Crystal; Space group; System; Functional; Result
Fe2NbP2Zr; Pmn2_1, No. 31; under +3% shear between [001] and [010]; DFT (PBEsol); "energy difference ΔE with respect to the unstrained lattice 5.569 meV per atom; shearing stress 4.547 GPa"
Fe2Co9Pd; P3m1; +2% uniaxial strain along [0001], other dimensions held; MACE-MPA-0 (machine-learned potential); "energy difference ΔE with respect to the unstrained lattice 4.448 meV per atom; applied uniaxial stress (σ > 0 for tension) 5.956 GPa"
BaO8Sr3; Fmmm, No. 69; uniaxial strain ε = -1% along [001]; PET-OMAD-S (machine-learned potential); "energy difference ΔE with respect to the unstrained lattice 0.917 meV per atom; applied uniaxial stress (σ > 0 for tension) -1.877 GPa"
Cs2K2Zn4Sb3P; Cm; +0.8% uniaxial strain along [001]; DFT (r2SCAN); "energy difference ΔE with respect to the unstrained lattice 0.437 meV per atom; applied uniaxial stress (σ > 0 for tension) 0.598 GPa"
Ni5GaP; P4/mmm; -2% biaxial strain in the (100) plane; PET-OMAD-S (machine-learned potential); "energy difference ΔE with respect to the unstrained lattice 8.324 meV per atom; mean biaxial stress (tension positive) -6.206 GPa"
Y2Si2O7; P21/m; +1% biaxial strain in the (010) plane, other dimensions held; MACE-MPA-0 (machine-learned potential); "energy difference ΔE with respect to the unstrained lattice 1.873 meV per atom; mean biaxial stress (tension positive) 2.234 GPa"
As4CaMg5; P-3m1, No. 164; biaxially strained by +1% in the (0001) plane; PET-MAD-S 1.6 (machine-learned potential); "energy difference ΔE with respect to the unstrained lattice 1.831 meV per atom; mean biaxial stress (tension positive) 1.295 GPa"
Ga3AlSe3S; P3m1; -0.75% biaxial strain in the (0001) plane; r2SCAN+D3(BJ); "energy difference ΔE with respect to the unstrained lattice 1.214 meV per atom; mean biaxial stress (tension positive) -1.003 GPa"
hafnium germanate; Cmmm, No. 65; (100) biaxial strain, ε∥ = -3.6%, ε⊥ = 0; MACE-MPA-0 (machine-learned potential); "energy difference ΔE with respect to the unstrained lattice 51.04 meV per atom; mean biaxial stress (tension positive) -22.11 GPa"
DyNiRu; Imma, No. 74; biaxially strained by -1.2% in the (100) plane; PET-OMat-S (machine-learned potential); "energy difference ΔE with respect to the unstrained lattice 2.741 meV per atom; mean biaxial stress (tension positive) -2.245 GPa"
PtS3Se3Sn2; P3m1, No. 156; +1% axial strain along [1-100] at fixed cross-section; rev-vdW-DF2; "energy difference ΔE with respect to the unstrained lattice 0.848 meV per atom; applied uniaxial stress (σ > 0 for tension) 1.258 GPa"
Nb5Ir4Pd; P4/mmm; +1% uniaxial strain along [001]; MACE-MPA-0 (machine-learned potential); "energy difference ΔE with respect to the unstrained lattice 1.537 meV per atom; applied uniaxial stress (σ > 0 for tension) 3.009 GPa"
Ag4MgPd4; I4/mmm, No. 139; biaxially strained by -1.5% in the (110) plane; MACE-MPA-0 (machine-learned potential); "energy difference ΔE with respect to the unstrained lattice 2.630 meV per atom; mean biaxial stress (tension positive) -1.767 GPa"
AlGa7Se7Te; P3m1, No. 156; +1% axial strain along [1-100] at fixed cross-section; rev-vdW-DF2; "energy difference ΔE with respect to the unstrained lattice 0.584 meV per atom; applied uniaxial stress (σ > 0 for tension) 0.854 GPa"
AlGa4In3P8; Pm, No. 6; under +2.25% shear between [100] and [010]; PET-OMAD-S (machine-learned potential); "energy difference ΔE with respect to the unstrained lattice 0.875 meV per atom; shearing stress 0.550 GPa"
silver tricyanomethanide; Ima2, No. 46; biaxially strained by -0.8% in the (010) plane; r2SCAN+D3(BJ); "energy difference ΔE with respect to the unstrained lattice 0.356 meV per atom; mean biaxial stress (tension positive) -0.442 GPa"